Computed values

## AlH(CH$_3$)* on Al/Ir-terminated IrAl(110) precovered with 3.9 Al*/nm², slab area 1.02 × 10⁻¹⁴ cm² per cell
rev-vdW-DF2 results
remark: this method missed its lab check on clean surfaces; an adsorbed state may be short-lived
E$_{form}$ (ref. Al(s), CH$_4$(g)): -0.72 eV

## Mo((CH3)3CN)(N(CH3)2)2 adsorbed on Mo/Si-terminated tetragonal MoSi2(110)
RPBE//rev-vdW-DF2 results
remark: the same calculation in rev-vdW-DF2 missed its lab check
formation energy w.r.t. Mo(s) + CH$_4$(g) + NH$_3$(g) + H$_2$(g): 8.42 eV

## O at an interstitial site near the interface between (11$\bar{2}$0)-oriented 4H-SiC and its SiO$_2$ overlayer, 0.6 Å into amorphous SiO$_2$ from interface 1, bonded to 2 Si at charge +2 and to 2 Si at charge -2, E$_F$ at the VBM of 4H-SiC, relative to O$_2$ molecules
r²SCAN results
remark: one site in one model; its rebonding leaves an atom further out short of a bond; not converged with the cell's size; its depth differs with its charge; not checked against measurements
E^f (q = -2): 2.22 eV

## SiH$_2$Cl adsorbed on a Ni/Si-terminated NiSi(111) slab already carrying 0.6 iPr-dad per nm², 1.54 nm² cell, iPr-dad: 1,4-diisopropyl-1,4-diazabutadiene
RPBE//rev-vdW-DF2 results
remark: the same calculation in rev-vdW-DF2 missed its lab check on clean surfaces
formation energy taking SiH$_4$(g), HCl(g) and H$_2$(g) as reference states: -1.21 eV

## N replacing O near the interface of an amorphous SiO$_2$ layer on amorphous InGaZnO$_4$, 1.3 Å into the amorphous SiO2 from interface 1, at a site bonded to 2 Si + 1 Zn, Fermi level at the VBM of amorphous InGaZnO4, against N2 molecules and O2 molecules
HSE results
remark: one site in one model; not checked against measurements
E^f (q = +1): 4.10 eV
E^f (q = 0): 5.07 eV
E^f (q = -1): 6.98 eV

## atomic H adsorbed on Si-terminated MnP-type RhSi(011) (axes b < a < c) precovered with 4.4 PF3 per nm², slab area 1.58 × 10⁻¹⁴ cm² per cell
optB88-vdW//rev-vdW-DF2 results
remark: the same calculation in rev-vdW-DF2 missed its lab check on clean surfaces
formation energy E$_f$ with respect to gaseous H$_2$: -0.29 eV
change in adsorption energy relative to the clean surface (positive = weaker binding): 0.02 eV

## atomic O adsorbed on Mo(110) precovered with 6.2 I per nm², 1.12 nm² cell
r2SCAN+rVV10//rev-vdW-DF2 results
remark: the same calculation in rev-vdW-DF2 missed its lab check on clean surfaces
formation energy with H$_2$O(g) and H$_2$(g) as reference states: -1.46 eV
change in adsorption energy relative to the clean surface (positive = weaker binding): 0.45 eV

## near-interfacial Cl_i defect in an a-HfO$_2$/a-InGaZn$_4$O$_7$ stack, 3.2 Å into the amorphous InGaZn4O7 from interface 2, bonded to 3 Hf + 1 In + 1 Zn at charge +3, bonded to 2 Zn at charge -1, Fermi level at the VBM of amorphous InGaZn4O7, against Cl2 molecules
HISS results
remark: one site in one model; not checked against measurements
E^f (q = 0): 1.84 eV
E^f (q = -1): 3.83 eV